First-principles data

RuZn3 (space group I4/mmm) by DFT (r2SCAN) → Ru 4d orbital occupancy per atom 8.0, centre of gravity of the occupied Ru 4d states with respect to the Fermi energy -2.37 eV, Zn 3d orbital occupancy per atom 10, centre of gravity of the occupied Zn 3d states with respect to the Fermi energy -7.70 eV